r²SCAN+U predicts that Fe2VO5 (space group C2/c, No. 15) has a formation energy of -1.96 eV per atom.
r²SCAN+rVV10 predicts that Zr2S5 (space group Cmcm, No. 63) has a formation energy of -1.53 eV per atom.
r2SCAN predicts that TiGe3N5 (space group P3m1, No. 156) has a formation energy of -0.49 eV per atom.
r²SCAN+U+rVV10 gives Cu2CoSbO5 (space group C2/m) a formation energy of -1.12 eV per atom.
r2SCAN gives WNiB (space group P-62m) a formation energy of -0.28 eV per atom.
r2SCAN predicts that TaCrC (space group P4/nmm, No. 129) has a formation energy of -0.43 eV per atom.
r2SCAN predicts that Sr2Mn3ZnGe4 (space group P-4m2, No. 115) has a formation energy of -0.49 eV per atom.
r²SCAN+rVV10 predicts that chalcopyrite Ga2SbAs has a formation energy of -0.31 eV per atom.
r²SCAN+rVV10 gives AlVSeS3 (space group P1) a formation energy of -1.01 eV per atom.
r²SCAN+rVV10 predicts that AgNbSiS4 (space group P21/c) has a formation energy of -0.82 eV per atom.
r²SCAN+U gives CaMn3V4O12 (space group C2/m, No. 12) a formation energy of -2.48 eV per atom.
r2SCAN predicts that V4MnIr (space group P3m1, No. 156) has a formation energy of -0.35 eV per atom.
r2SCAN predicts that Y2CrNiSi4 (space group Pmmn, No. 59) has a formation energy of -0.73 eV per atom.
r2SCAN gives CaFe2ScN3 (space group P-4m2, No. 115) a formation energy of -0.96 eV per atom.
r²SCAN+rVV10 gives Bi2Ga4O8(O2) (space group P21212, No. 18) a formation energy of -1.74 eV per atom.
r2SCAN gives TiV3Ru8SnGe3 (space group Pm-3m) a formation energy of -0.46 eV per atom.
r2SCAN predicts that BaPd3Si5 (space group C2, No. 5) has a formation energy of -0.49 eV per atom.
r2SCAN predicts that Fe5Ir2Ga (space group P4/mmm) has a formation energy of -0.13 eV per atom.
r²SCAN+U predicts that Mn2FeOsO6 (space group R3, No. 146) has a formation energy of -1.68 eV per atom.
PBEsol predicts that orthorhombic dicobalt phosphide has a formation energy of -0.63 eV per atom. When it is measured, the formation enthalpy is -0.65 eV/atom (298 K).
r²SCAN+rVV10 predicts that Cs2MnVSe4 (space group P4222, No. 93) has a formation energy of -1.16 eV per atom.
r²SCAN+rVV10 predicts that SiS3 (space group P-1) has a formation energy of -0.55 eV per atom.
r2SCAN gives LaCu2Si2 (space group I4/mmm, No. 139) a formation energy of -0.61 eV per atom.
r²SCAN+rVV10 gives Pd5Te3 (space group C2, No. 5) a formation energy of -0.33 eV per atom.